DFT results

Crystal & Space group & Theory & Average of the 4 shortest interatomic distances from the N site [Å] \\
\hline
Al6 As1 N5 & #8 & r²SCAN & 1.934 \\
InAl5N5Sb & Cm & r²SCAN & 2.001 \\
Al7 N3 P2 Sb2 & #8 & r²SCAN & 1.969 \\
N2 O8 Sn1 Sr1 & #12 & HSE06 & 1.365 \\